Simulation summary

crystal, symmetry, case, theory, remark, calculated band gap Eg [eV]
Ba2H2Se, I4/mmm, +0.8% axial strain in the [100] direction, DFT (PBEsol), -, 1.99
Hf6NiAs2, P-62m, on the lattice of Ti6NiAs2, HSE06 hybrid DFT, -, 0.00
Ag2Cs3I, P4/mmm, "uniaxial ε_[100] = +3%, ε⊥ = 0", PBEsol+D3, -, 0.27
FePtTiZn, F-43m, -, HSE06 hybrid DFT, doubtful, 0.68